{"compound": "Rh4NiAgZn6", "space_group": "I4/mmm", "method": "MACE-MPA-0 (machine-learned potential)", "elastic stiffness c44 [GPa]": 80.06, "Poisson's ratio (Hill)": 0.326, "longitudinal acoustic velocity (polycrystalline average) [km s⁻¹]": 4.740, "polycrystalline transverse sound velocity [km s⁻¹]": 2.408, "Debye temperature from elastic wave velocities [K]": 334.0}
{"compound": "FePtPdNi", "space_group": "I-4m2", "method": "EAM (force field)", "elastic stiffness c44 [GPa]": 93.03, "Poisson's ratio (Hill)": 0.382, "longitudinal acoustic velocity (polycrystalline average) [km s⁻¹]": 4.420, "polycrystalline transverse sound velocity [km s⁻¹]": 1.931, "Debye temperature from elastic wave velocities [K]": 277.2}
{"compound": "ZrPo", "space_group": "P63/mmc", "method": "PBEsol", "elastic stiffness c44 [GPa]": 69.96, "Poisson's ratio (Hill)": 0.251, "longitudinal acoustic velocity (polycrystalline average) [km s⁻¹]": 3.981, "polycrystalline transverse sound velocity [km s⁻¹]": 2.295, "Debye temperature from elastic wave velocities [K]": 258.0}
{"compound": "In2Al4As3Bi3", "space_group": "P3m1", "method": "r2SCAN", "elastic stiffness c44 [GPa]": 23.73, "Poisson's ratio (Hill)": 0.279, "longitudinal acoustic velocity (polycrystalline average) [km s⁻¹]": 3.941, "polycrystalline transverse sound velocity [km s⁻¹]": 2.182, "Debye temperature from elastic wave velocities [K]": 235.0}